First-principles data

crystal	space group	system	experiment	method	remark	result
GaInS$_2$	Pmn2$_1$	(100) facet, slab thickness = 7.6 Å	-	PBEsol	-	calculated smallest direct gap 1.303 eV
Zr$_2$CS MAX phase	-	-	-	PBE	-	density of states within about 0.4 eV of the Fermi level 0.230 states/eV per atom
thortveitite-type Mg$_2$As$_2$O$_7$	-	(110) facet, slab thickness = 15.5 Å	-	PBE+D3	-	calculated band gap 3.14 eV
wurtzite CuI	-	(10-10) facet, slab thickness = 10.9 Å	-	SevenNet-0 (machine-learned potential)	-	surface energy 0.11 J/m²
Rh$_2$ThSi$_2$	I4/mmm	point defect Al$_{\mathrm{Si}}$, 1 out of 10	-	r²SCAN+rVV10	-	density of states within about 0.4 eV of the Fermi level 0.494 states/eV per atom
TiSSe	P3m1	-	-	revPBE	doubtful: it includes the strain energy of another functional's geometry	formation energy -1.10 eV per atom
NiO$_2$	I4/m	(110) facet, slab thickness = 6.7 Å	-	PBEsol	-	mean distance to the nearest neighbour 1.835 Å; distance between the film's outermost nuclei 5.742 Å; shortest distance between two atoms 1.803 Å
InGa5Se4S2	Cm	sheet, 1 layer	-	r²SCAN+D3(BJ)	doubtful	electron affinity 3.72 eV
Sn$_3$NbS$_6$Se$_2$	P-3m1	-	-	optB88-vdW	-	density of states within about 0.4 eV of the Fermi level 0.241 states/eV per atom
Pd$_4$Se	P-42$_1$c	(001) facet, slab thickness = 11.3 Å	-	r²SCAN	-	work function 4.72 eV
GaInSe$_2$	R3m	sheet, 2 monolayers	-	PBEsol+D3	-	calculated band gap 1.00 eV
In$_2$NSb	P-4m2	point defect S$_{\mathrm{N}}$, 1 out of 8	-	PBEsol	-	substitution energy -1.70 eV
Zn$_2$CdO$_3$	R3	-	-	PBEsol	-	density 6.162 g/cm³; mean distance to the nearest neighbour 1.998 Å; lattice constant a 5.785 Å; lattice constant c 16.25 Å; mean distance from Cd to its 4 nearest neighbours 2.162 Å
Bi2Sb2S3Te3	Cm	-	-	r²SCAN+D3(BJ)	-	lattice constant a 7.177 Å; lattice constant b 4.143 Å; lattice constant c 19.77 Å
ZrS	P4/nmm	-	a = 3.55, c = 6.31 Å (tetragonal)	LDA	-	lattice constant a 3.566 Å; lattice constant c 5.358 Å
NbTaSSe$_3$	P3m1	neutral point defect Va$_{\mathrm{Nb}}$, 24-atom cell, chemical potentials of the pure elements	-	LDA	doubtful: it includes the strain energy of another functional's geometry	formation energy 5.06 eV
Ni$_3$Pd$_2$Co	Amm2	-	-	EAM (force field)	without LO-TO splitting	highest zone-center phonon frequency 268 cm⁻¹
B-Nb$_2$O$_5$	-	point defect P$_{\mathrm{O}}$ (next to 1 Nb), 1 out of 20	-	PBE	-	lattice constant a 12.80 Å; lattice constant b 5.021 Å; lattice constant c 5.807 Å; mean distance from the doped site to its nearest neighbour 1.665 Å; change in volume per atom 4.028 %
CoTiSi	Pnma	-	-	PBEsol	-	volume 12.6 Å³ per atom
dhcp Co	P6$_3$/mmc	(0001) facet, slab thickness = 13.9 Å	-	PBEsol	-	density of states within about 0.2 eV of the Fermi level 0.971 states/eV per atom; spin polarisation near the Fermi level -67.95 %; largest spin moment on one atom 1.786 μB
Nb2Mo3	C2/m	(100) surface, 19.4 Å film	-	PBEsol	-	work function 4.11 eV
Al$_5$W	P6$_3$22	(10-10) facet, slab thickness = 8.5 Å	-	revPBE	-	work function 3.90 eV
Fe7WNi2	Amm2	-	-	WC	doubtful: it includes the strain energy of another functional's geometry	energy of mixing from Fe4Ni and W4Ni in the Fmmm structure 14.90 meV/atom
Li3AsO4	Pmn21	neutral O vacancy (site 1 of 3), 32-atom cell	-	HSE06@PBE	-	calculated widest gap near the Fermi level 5.040 eV; calculated gap between filled and empty levels 5.040 eV
NiFe	R-3m	(10-10) surface, 5.7 Å film	-	PBE	doubtful: it includes the strain energy of another functional's geometry	surface energy 2.22 J/m²
chalcopyrite AlAgSe$_2$	I-42d	(110) facet, slab thickness = 6.3 Å	-	PBEsol	-	mean distance to the nearest neighbour 2.406 Å; distance between the film's outermost nuclei 4.994 Å; shortest distance between two atoms 2.310 Å
Mg3ZnSe4	P-43m	-	-	PET-MAD-S 1.6 (machine-learned potential)	-	formation energy -1.31 eV per atom
chalcopyrite SnBeAs$_2$	-	point defect Al$_{\mathrm{Sn}}$, 1 out of 8	-	revPBE	-	calculated widest gap near the Fermi level 0.728 eV; calculated gap between filled and empty levels 0.000 eV
Zn2SSe	Pmc21	(010) surface, 20.2 Å film	-	PBE+D3(BJ)	doubtful: it includes the strain energy of another functional's geometry	surface energy 0.53 J/m²
NaLiTa2O6	R3	-	-	LDA	doubtful	mean electron effective mass 0.88 electron masses
Sb2Te3	R-3m	As substituting for Te (6-fold site), 8.33% As	-	PBE+D3(BJ)	-	lattice constant a 4.210 Å; mean distance from the doped site to its 6 nearest neighbours 2.981 Å; change in volume per atom -3.219 %
SnGe	P-3m1	(10-10) facet, 11.1 Å film with H-terminated surfaces	-	PBEsol	-	work function 4.31 eV